Calculated properties

When a Si dopant on an Al site (site 2 of 2) in Al<sub>4</sub>GeO<sub>10</sub>Ti (Amm2) (Si doping level: 25%) is calculated with r2SCAN+rVV10 (remark: doubtful), the total magnetization of the cell is 1 μ_B.
We ran HSE06 on the MoNbO<sub>4</sub>(100) surface (I-4m2) (7.9 Å slab) and found that its WF is 3.85 eV.
We ran LDA on GaRu<sub>4</sub>Sc<sub>5</sub> (P4/mmm) and found that its DOS within ~0.2 eV of E<sub>F</sub> is 0.703 states/eV per atom.
When an As dopant on a Se site in chalcopyrite copper indium selenide (1 of 16 replaced) is calculated with r2SCAN, the substitution energy E<sub>sub</sub> is 1.06 eV.